Simulation summary

Task: estimate the HSE06@PBE result for KLiMoO4 (space group Cm).
Answer: calculated band gap 5.83 eV

Q: What does PBE+D3(BJ) give for Te3O4 (space group Pmmm) (at 4 GPa)?
A: The calculated band gap is 0.15 eV.

Task: estimate the AM05 result for GePbCSn (space group Pmm2).
Answer: calculated band gap 0.00 eV

Task: estimate the HSE06@PBE result for YTaO4 (space group P-4m2) (P = 10 GPa).
Answer: calculated band gap 4.29 eV
Experiment gives YTaO4 (phase not stated) an optical gap of 5.1 eV (undoped, absorption and luminescence spectra).

Q: What does rVV10 give for VSnAs2Cl2 (space group P2/m) (at 0.5 GPa)?
A: The calculated band gap is 0.00 eV.

Q: What does HSE06@PBE give for GeBi2Sb2Te7 (space group P3m1) (+1.5% (0001) biaxial strain) (remark: doubtful: the step to a band edge, which was taken from another method's bands, may not hold here)?
A: The calculated band gap is 0.37 eV.

Q: What does PBEsol0 give for ScIn2GaN4 (space group P3m1)?
A: The calculated band gap is 2.20 eV.

Q: What does HSE06@PBE give for SiO2 (space group P6_222) (+1% (0001) biaxial strain)?
A: The calculated band gap is 7.35 eV.
Measurements on unstrained SiO2 (quartz, P3121) find a band gap of 9.0 eV (approximate).